Calculated properties

| crystal | case | method | remark | adsorption-induced vacuum level shift ΔE_vac (relative to the surface without adsorbate) [eV] |
|---|---|---|---|---|
| fluorinated m-HfO₂(-111) slab with 18.3 F atoms per nm² of surface | intact adsorbed W(CO)6, coverage 0.76 per nm² | r2SCAN on r2SCAN+rVV10 geometries | the surface is metastable, as it has a lower form; a bond of the surface opens | -0.55 |
| hydroxylated (1-102)-oriented α-Al₂O₃ slab with 4.1 singly coordinated and 4.1 bridging OH groups per nm² | reacted SiCl4 (split into Cl3Si (on O) and Cl (on Al)), coverage 0.82 per nm² | r2SCAN on r2SCAN+rVV10 geometries | other products may be lower | 0.04 |
| hydroxylated wurtzite ZnO(10-10), with 3.0 terminal OH, 3.0 bridging OH and 3.0 H₂O per nm² of surface | adsorbed product of the step O-H* + Ta(NMe2)5 → O-Ta(NMe2)4* + HNMe2, coverage 0.75 per nm² | r2SCAN on r2SCAN+rVV10 geometries | the product may have lower forms | -0.10 |
| Si(100)-(2×1), with one NH2 and one H on each dimer, and every NH2 on the same side of the row | reacted Si2H6 (split into H5NSi (with NH2 from the slab, with no bond to the surface) and SiH3 (on Si)), coverage 0.85 per nm² | r2SCAN on r2SCAN+rVV10 geometries | other products may be lower | 0.32 |